Computed values

crystal & space group & functional & result \\
\hline
TlAgSnF6 & P312 & r²SCAN & E_above_hull 22 meV atom⁻¹; crystal binding energy relative to isolated atoms 3.74 eV per atom; calculated density 5.24 g/cm³; energy of formation including the spin-orbit interaction -2.217 eV per atom \\
ordered Cs$_{0.5}$K$_{0.5}$LiTe & P4mm & r2SCAN+rVV10 & minimum Li–Te interatomic distance 2.85 Å; minimum K–Li interatomic distance 3.53 Å; minimum Cs–Te interatomic distance 3.75 Å \\